At the r²SCAN+rVV10 level, PaICl6 (P-1) shows a formation energy from the elements of -1.65 eV/atom.